monoclinic SrCa5O6 in C2/m, -1.5% (001) biaxial strain; N12; energy relative to the unstrained cell: 5.278 meV/atom; mean in-plane stress, positive in tension: -3.735 GPa
tetragonal Y8Si5C in I-4; PET-OMat-S (machine-learned potential); lowest optical phonon at the zone centre (negative if imaginary): -38.45 cm⁻¹
Ba3SrZn2Bi2Sb2 in Pm; PET-OMat-S (machine-learned potential); volume: 37.1 Å³/atom
rhombohedral CdGaSbTe in R3m; GGA-PBEsol; formation energy: -0.22 eV/atom
monoclinic ScW5 in P2/m; HSE; density of states within about 0.4 eV of the Fermi level: 0.554 states/eV per atom
orthorhombic ordered Al0.8Ga0.2N in Immm; MS-PBEl; volume: 8.6 Å³/atom
tetragonal Ba2Cu2CoO2S2 in I4/mmm, under 9 GPa; DFT-LDA; magnetic moment: 0.19 μB/atom
trigonal ordered W0.5Mo0.5S1.5Te0.5 in P3m1; HSE06+D3(BJ); calculated smallest direct gap: 1.235 eV